| Crystal | Symmetry | Case | Theory | Remark | E_form [eV] |
|---|---|---|---|---|---|
| tetragonal Hf2V2GeSi | P4mm | neutral hydrogen at an interstitial site, 24-atom supercell, elemental reference states | DFT-PBE | - | -0.25 |
| monoclinic Ni3Al5 | C2/m | neutral vacant nickel site (site 1 of 2), supercell of 32 atoms, under aluminum-rich conditions | PET-OMAD-S (machine-learned potential) | - | 1.04 |
| griceite (lithium fluoride) | - | neutral native fluorine interstitial, supercell of 32 atoms, under lithium-rich conditions | DFT-PBE | - | 7.74 |
| orthorhombic InAl2P3 | Imm2 | neutral vacant phosphorus site (next to 3 Al and 1 In), 30-atom supercell, elemental reference states | r²SCAN+rVV10 | doubtful: it includes the strain energy of another functional's geometry | 4.24 |
| rhombohedral SiSn | R3m | neutral vacant tin site (next to 1 Si and 3 Sn), supercell of 32 atoms, under silicon-rich conditions | PW91 | doubtful: it includes the strain energy of another functional's geometry | 1.02 |
| NbW2CN2 | C2 | neutral W-on-Nb antisite, 24-atom cell, from the pure elements | DFT-PBEsol | - | 1.81 |
| FeB-type titanium monosilicide | - | neutral carbon at an interstitial site, supercell of 32 atoms, under titanium-rich conditions | DFT-r2SCAN | - | 1.69 |
| tetragonal Hf3ZrO8 | I-42m | neutral zirconium antisite on the hafnium site (site 1 of 2), 24-atom supercell, elemental reference states | SevenNet-l3i5+D3(BJ) (machine-learned potential) | - | 0.61 |
| VFe2Sn | Fm-3m | neutral V vacancy, 32-atom cell, from the pure elements | SevenNet-l3i5 (machine-learned potential) | not the ground state | 1.26 |
| ZrTi3Si8 | Cm | neutral Si-on-Ti antisite (site 1 of 2), 24-atom cell, from the pure elements | PET-MAD-S 1.6 (machine-learned potential) | - | 4.43 |
| orthorhombic hafnium pentatelluride (HfTe5) | Cmcm | neutral vacant tellurium site (next to 1 Hf and 5 Te), supercell of 36 atoms, under tellurium-rich conditions | PBE+D3(BJ) | doubtful | 1.09 |
| orthorhombic Sn2Si5Ge7 | Imm2 | neutral germanium antisite on the tin site, 28-atom supercell, elemental reference states | DFT-PBE | doubtful: it includes the strain energy of another functional's geometry | -0.42 |
| monoclinic KSbP2S7 | C2 | neutral antimony antisite on the sulfur site (site 1 of 4), 33-atom supercell, elemental reference states | DFT-PBE | - | 1.71 |
| hexagonal TaMoSe4 | P-6m2 | neutral vacant selenium site (next to 3 Mo), in-plane strain: -0.75% biaxial, plane: (0001), cell size: 24 atoms, μi = μi(pure element) | PET-OMat-S (machine-learned potential) | doubtful: it includes the strain energy of another functional's geometry | 2.96 |
| hexagonal MgZrInC | P-6m2 | neutral magnesium antisite on the indium site (next to 6 In and 6 Zr), 32-atom supercell, elemental reference states | rev-vdW-DF2 | doubtful: it includes the strain energy of another functional's geometry | 1.05 |
| fluorite-type strontium chloride | Fm-3m | neutral vacant chlorine site, supercell of 24 atoms, under strontium-rich conditions | PBE+D3 | doubtful | 1.16 |